1. SrAs2 (P21/c), temperature: 300: PET-OMAD, anharmonic (SCPH), static frequency at 300 K, on a structure that the potential relaxed and DFT didn't static frequency of the lowest optical mode at Γ at 300 K by SCPH in a learned potential -21 cm⁻¹
2. TiTa4B10 (P6/mmm), temperature: 300: PET-MAD, anharmonic (SCPH), static frequency at 300 K, on a structure that the potential relaxed and DFT didn't static frequency of the lowest optical mode at Γ at 300 K by SCPH in a learned potential 82 cm⁻¹
3. SrAs (P-62m), temperature: 300: PET-OMAD, anharmonic (SCPH), static frequency at 300 K, on a structure that the potential relaxed and DFT didn't static frequency of the lowest optical mode at Γ at 300 K by SCPH in a learned potential 85 cm⁻¹
4. Sr3Bi2As2 (Fdd2), temperature: 300: PET-OMAD, anharmonic (SCPH), static frequency at 300 K, on a structure that the potential relaxed and DFT didn't static frequency of the lowest optical mode at Γ at 300 K by SCPH in a learned potential 24 cm⁻¹